First-principles data

Q: What does DD-PBE0 on HSE06 geometries give for a substitutional Sc impurity at the Mg site (ScMg) in MgO (charge 0, spin 1/2, about D4h symmetry)?
A: The net spin on all the Mg atoms is 0.06 electrons, the net spin on all the O atoms is 0.18 electrons and the net spin on all the Sc atoms is 0.76 electrons.